According to r2SCAN+rVV10, 1T-GeTe2 (P-3m1) has a theoretical band gap of 0.00 eV. Experimentally, GeTe2 (phase not stated) has an optical gap of 0.81 eV (film, annealed at 120 °C, partly crystallised, Tauc plot).
According to r2SCAN meta-GGA, N in an interstitial position in ordered TiGe0.75Si0.25 (P21/m) has a N binding energy (one added atom) of -0.26 eV, a ΔV_rel(N_i) of 7.4 Å3 and a change in total magnetic moment of the cell on adding one N atom of 0.00 μB.
At the r2SCAN meta-GGA level, Rh3 Sn5 Tb2 (Cmc21) shows an atomic volume of 21.1 Å³ per atom.
At the r2SCAN+rVV10 level, a neutral Cu-site vacancy in As1 Cu1 Ga2 Te2 (I-4m2) shows a vacancy-induced change in total magnetic moment of 0.00 μB.
According to r2SCAN meta-GGA, Rb2UO4 (I4/mmm) has an E_form of -2.84 eV atom⁻¹. Experimentally, Rb2UO4 (I4/mmm) has a formation enthalpy of -1922.7 kJ/mol, or -2.8468 eV/atom (298.15 K, solution calorimetry).
According to r2SCAN meta-GGA, pseudobrookite-type FeTi2O5 has a crystallographic density Dx of 4.20 g/cm3, an energy relative to the most stable decomposition products of 17 meV/atom and an atomisation energy per atom of 6.37 eV atom⁻¹.
According to r2SCAN+rVV10, the (0001) face of Ge1 Mg1 O6 Te1 (P-31c) has an E_vac − E_VBM of 6.98 eV.
According to r2SCANh, Ag1 In1 Mg2 Te4 (I-42m) has an atomic volume of 33.8 Å³ per atom.
According to r2SCAN meta-GGA, pyrochlore Bi2Ru2O7 has an E_form of -1.23 eV atom⁻¹.
According to r2SCAN+rVV10, Na2HfTe3 (C2/m) has a shear elastic modulus of 20 GPa and a modulus of elasticity in tension of 51 GPa.
At the HISS level, zinc-blende MgSe shows a theoretical electronic band gap at the HISS level of 4.15 eV and an offset of the lowest direct gap above the band gap calculated with HISS of 0.00 eV. Measurements on it find a band gap of 4.05 eV (zinc blende, 300 K).
At the OFR2 level, Fe5Co3 (Im-3m) shows an atomic volume of 11.1 Å³ per atom.
According to r2SCAN meta-GGA, Al1 Ba1 In1 Te4 (I222) has a net magnetization of 0.00 μB/atom.
According to DFT-LDA, Mo1 O6 Sr4 (R-3c) (compare: mixture) has a LDA equilibrium volume of 14.23 Å³ per atom, a LDA formation energy of -2.883 eV atom⁻¹ and a largest atomic magnetic moment in the local density approximation of 0.74 μB.
At the r2SCAN meta-GGA level, La3Ni2Cu3C (Cmcm) (no spin) shows a crystallographic density Dx of 7.22 g/cm3, an atomisation energy per atom of 4.59 eV atom⁻¹ and a DOS at the Fermi level of 0.482 per eV per atom.
At the r2SCAN+rVV10 level, Sc11Nb3O24 (P1) shows a crystallographic density Dx of 4.49 g/cm3, an energy relative to the most stable decomposition products of 4 meV/atom and an atomisation energy per atom of 7.23 eV atom⁻¹.
According to r2SCAN meta-GGA, a dilute As solute in Co6Ge2Si (Amm2) has an enthalpy of solution of As substituting for Ge of -0.04 eV, a Ge-site substitutional solution enthalpy of As at solute saturation of 0.43 eV and a misfit volume of substitutional arsenic on the germanium sublattice of 0.0 Å3.
According to RPBE, the (111) face of Ir2 Ni1 Ti1 (P4/mmm) has an O adsorption energy (RPBE) of -0.46 eV.
According to r2SCAN meta-GGA, Al4 C5 Hf2 (P63mc) has a bulk modulus K of 199 GPa.
At the r2SCAN+rVV10 level, Ba2 Se4 Si1 (P21/m) shows a shear elastic modulus of 17 GPa and a modulus of elasticity in tension of 43 GPa.
At the G0W0 from r2SCAN level, Bi1 O4 Ta1 (Pnna) shows an offset of the lowest direct bandgap above the fundamental bandgap in one-shot GW before excitonic corrections of 0.04 eV.
According to r2SCAN meta-GGA, Nb1 Re1 (Cmmm) has an atomic volume of 16.1 Å³ per atom.
According to r2SCAN meta-GGA, Ir1 Zn1 Zr1 (Cmcm) has an atomic volume of 17.1 Å³ per atom.
At the r2SCAN meta-GGA level, Sr3Ta2O8 (C2/c) shows a net magnetization of 0.00 μB/atom.